First-principles data

* 4H-SiC, substitutional Mn on the Si site, 4H polytype, charge -2, spin 5/2, on the hexagonal site of Si, about C3v symmetry, nucleus: C with 4 Si at 1.87 to 1.91 Å, 4.79 Å from the atom with the most spin, mean of 3 alike: r²SCAN on HSE06 geometries ∫(ρ↑ − ρ↓) dV over the atom's Voronoi cell 0.006 electrons
* m-HfO$_2$, substitutional F on the O site complexed with an O vacancy defect, charge 0, spin 1/2, on the O site with 4 Hf at a mean 2.20 Å and the O site with 3 Hf at a mean 2.08 Å, about C1 symmetry, nucleus: F with 3 Hf at 2.13 to 2.26 Å, part of the defect, 2.21 Å from the atom with the most spin: PBEsol on HSE06 geometries ∫(ρ↑ − ρ↓) dV over the atom's Voronoi cell 0.044 electrons
* Si, Ag substitutional, charge -2, spin 1/2, about C1 symmetry, nucleus: Si with 3 Si at 2.31 to 2.36 Å and 1 Ag at 2.40 Å, 3.79 Å from the atom with the most spin: PBEsol on HSE06 geometries ∫(ρ↑ − ρ↓) dV over the atom's Voronoi cell 0.112 electrons
* alpha-quartz SiO$_2$, substitutional C on the O site complexed with substitutional Ga on the Si site, charge 0, spin 1/2, about C1 symmetry, nucleus: Si with 3 O at 1.61 to 1.62 Å and 1 C at 1.83 Å, 1.83 Å from the atom with the most spin: PBEsol on HSE06 geometries ∫(ρ↑ − ρ↓) dV over the atom's Voronoi cell 0.035 electrons
* orthorhombic Si$_2$N$_2$O in Cmc2$_1$, no. 36, substitutional F on the O site complexed with a N vacancy defect, charge +1, spin 1/2, about C1 symmetry, nucleus: F with 1 Si at 1.66 Å, part of the defect, 3.23 Å from the atom with the most spin: r²SCAN on HSE06 geometries (remark: this charge is never the stable one) ∫(ρ↑ − ρ↓) dV over the atom's Voronoi cell 0.019 electrons
* zinc-blende SiGe in F-43m, B on Si's site next to a vacancy of Si, an ordered alloy, charge 0, spin 1/2, about Cs symmetry, nucleus: Ge with 3 Si at 2.41 to 2.46 Å, 3.7 Å from the atom with the most spin, mean of 2 alike: PBEsol on HSE06 geometries ∫(ρ↑ − ρ↓) dV over the atom's Voronoi cell 0.056 electrons